Hg2MgSe2Te [Immm] by DFT (PBEsol) -> Debye temperature derived from elastic moduli 179.0 K
Cu4AuZr [P6/mmm, #191] by SevenNet-l3i5 (machine-learned potential) (remark: without LO-TO splitting) -> maximum zone-center phonon frequency (no LO-TO splitting) 200 cm-1